Simulation summary

Compound; Space group; Functional; V/N [Å³ per atom]
OZnZr2; No. 63; r2SCAN; 15